Calculations on the reaction [C4H9S]* + MoO2Cl2 → Cl* + [C4H9S]MoO2Cl at a full inhibitor layer of butanethiol (bound by BuSH + F* → C4H9S* + HF; 4.2 per nm²), less one molecule per cell, on amorphous HfO2 bearing 6.7 fluorine atoms per square nanometer (1.19 nm² supercell, gas pressure 10 Pa) with transition-state theory on r2SCAN+rVV10 (remark: not checked against measurements; from a constrained structure, not a true saddle; one patch of a glass that a learned potential made; the slab has a lower form; the true top may be higher; with estimated vibrations) yield a Arrhenius activation energy of the reaction from the adsorbed state (400 °C) of 0.83 eV, a log10 of the prefactor of the reaction from the adsorbed state in s⁻¹ (400 °C) of 13.2, a log10 of the rate constant of the reaction from the adsorbed state in s⁻¹ (400 °C) of 7.0 and a log10 of the reaction probability per collision (400 °C) of -3.2. With transition-state theory on optB88-vdW//r2SCAN+rVV10, we obtain for the reaction Ru(EtCp)(NC4H4) → C11H12NRu* + H* (by C-H scission, on the surface's metal atoms; Ru(EtCp)(NC4H4) = (ethylcyclopentadienyl)(pyrrolyl)ruthenium) at a full inhibitor layer of aniline (bound by aniline → C6H6N* + ½ H2; 4.5 per nm²), less one molecule per cell, on bare TiN(100) (1.78 nm² cell, gas at 10 Pa) (remark: not checked against measurements; with estimated vibrations) a Arrhenius activation energy of the reaction from the adsorbed state (250 °C) of 0.89 eV, a log10 of the rate constant of the reaction from the adsorbed state in s⁻¹ (250 °C) of 4.5 and a log10 of the reaction probability per collision (250 °C) of -7.2. With transition-state theory on rev-vdW-DF2//r2SCAN+rVV10, we obtain for the reaction O-H* + Hf(NMe2)4 → O-Hf(NMe2)3* + HNMe2 (Hf(NMe2)4 = tetrakis(dimethylamido)hafnium) at a full inhibitor layer of aniline (bound by aniline → C6H6N* + H*; 1.4 per nm²) on a-SiO2 in the dried state (surface concentration of free OH: 1.4/nm²) with Si sites that are strained and exposed (1.45 nm² supercell, gas pressure 10 Pa) (remark: not checked against measurements; from a constrained structure, not a true saddle; one patch of a glass that a learned potential made; the slab has a lower form; with estimated vibrations) a Arrhenius activation energy of the reaction from the adsorbed state (250 °C) of 0.66 eV, a log10 of the rate constant of the reaction from the adsorbed state in s⁻¹ (250 °C) of 6.7, a log10 of the reverse rate constant in s⁻¹ (250 °C) of 8.2 and a log10 of the reaction probability per collision (250 °C) of -1.0. Calculations on the reaction Ru(tmm)(CO)3 → Ru(tmm)(CO)2* + CO* (Ru(tmm)(CO)3 = tricarbonyl(trimethylenemethane)ruthenium) at a full inhibitor layer of aniline (bound by aniline → C6H6N* + ½ H2; 3.5 per nm²) on W(110), with half a layer of O in threefold hollows (2×1) (1.70 nm² cell, gas at 10 Pa) with transition-state theory on r2SCAN+rVV10 (remark: not checked against measurements; from a constrained structure, not a true saddle; with estimated vibrations) yield a Arrhenius activation energy of the reaction from the adsorbed state (250 °C) of 4.06 eV, a log10 of the prefactor of the reaction from the adsorbed state in s⁻¹ (250 °C) of 11.0, a log10 of the rate constant of the reaction from the adsorbed state in s⁻¹ (250 °C) of -28.1 and a log10 of the reaction probability per collision (250 °C) of -42.2.